gaseous Au(CO), name: carbonylgold | ωB97X-D3(BJ) | r(Au-C): 2.064 Å
gaseous AuMe(SMe2) | PBE0-D3(BJ) | d_Au-C (central atom-ligand bond): 2.032 Å | d_Au-S (central atom-ligand bond): 2.339 Å | intrinsic atomic orbital charge on the central Au: 0.19 e | atoms-in-molecules (AIM) charge of the central Au atom: 0.01 e